Computed values

Q: What does r²SCAN+rVV10 give for MgPt3O8 (R-3m)?
A: The zz component of the Mg electric-field-gradient tensor in its principal axis system is 1.00 ×10²¹ V/m², the EFG asymmetry parameter η at the Mg site is 0.00, the Mg NQCC (absolute value) is 4.82 MHz and the highest Mg NQR frequency is 1.45 MHz.

Q: What does DFT-r2SCAN give for monoclinic La8Ni2Ir (C2/m, no. 12)?
A: The zz component of the Ni electric-field-gradient tensor in its principal axis system is 5.38 ×10²¹ V/m², the EFG asymmetry parameter η at the Ni site is 0.49, the Ni NQCC (absolute value) is 21.1 MHz and the highest Ni NQR frequency is 11.0 MHz.